First-principles data

The (100) surface plane of Co-Ag-Cu compound Co2AgCu in I4/mmm (8.9 Å slab) was studied in MACE-MPA-0 (machine-learned potential), where its γ_surf equals 1.3 J m⁻².

Within PBEsol, the (10-10) surface plane of cobalt gallium germanide (Co2Ga2Ge) in P-3m1 (6.8 Å slab) is found to have a γ_surf of 2.0 J m⁻².

The (11-20) surface plane of calcium magnesium sulfide (Ca2MgS3) in P-3m1 (9.7 Å slab) was studied in r2SCAN, where its γ_surf equals 1.0 J m⁻².

Within HSE06, the (110) surface of Pt4PdZn5 in P4/mmm (8.0 Å film) (remark: doubtful: it includes the strain energy of another functional's geometry) is found to have a γ_surf of 1.7 J m⁻².